DFT results

compound	system	method	remark	mean length of the S atom's bonds to the host (in the top atomic layer) [Å]	mean length of the S atom's bonds to the host (in the third atomic layer) [Å]
Si(110)-Cl surface	neutral S atom on Si's site, surface cell area 1.25 nm²	r2SCAN+rVV10	includes the strain of a crowded layer; the dopant has lost some of that site's bonds	2.31	2.33